Computed values

1. Co2O7Re2 (R-3m): r2SCAN largest local magnetic moment (spin contribution) 2.730 μ_B